According to r²SCAN+D3(BJ), Ba2ZnCd3Al2Si2 [C2] has a volume of 23.4 Å³/atom.
At the SevenNet-l3i5 (machine-learned potential) level, CeSnO4 [P4/mmm] (-3% biaxial strain in the (001) plane) shows an energy relative to the unstrained cell of 30.54 meV/atom and a mean in-plane stress, positive in tension of -13.11 GPa.